First-principles data

With PET-OMAD-S (machine-learned potential), we obtain for HfPb2GeO8 [No. 35] a mean atomic volume of 12.4 Å³/atom.
Calculations on Al5C3N [No. 186] (+2% biaxial strain in the (0001) plane) with GGA-PBEsol yield an E(ε) − E(0) of 11.60 meV atom⁻¹ and a mean in-plane normal stress in the tension-positive convention of 7.886 GPa.
With r2SCAN meta-GGA, we obtain for Ga2CS [No. 122] (on the lattice of Al2CS) an average nearest-neighbour interatomic distance of 2.061 Å and an average of the 2 shortest interatomic distances from the Ga site of 1.956 Å.
With optB88-vdW, we obtain for ScSnSbTe4 [No. 160] (-1% uniaxial strain along [0001]) a theoretical bandgap of 0.42 eV.
With GGA-PBEsol, we obtain for MgO [P63mc] a minimum optical phonon frequency ω_min at the Γ point (imaginary modes negative) of 47.43 cm-1.
Calculations on lead scandium tin oxide (PbSc2SnO6) [No. 146] with GGA-PBEsol yield a theoretical bandgap of 2.28 eV.
With GGA-PBEsol, we obtain for BaSrPd2Ga2 intermetallic [No. 164] a bulk elastic modulus of 55 GPa.
Calculations on ordered HfSe1.75S0.25 [No. 8] with DD-r2SCANH+SOC yield a theoretical bandgap of 1.07 eV.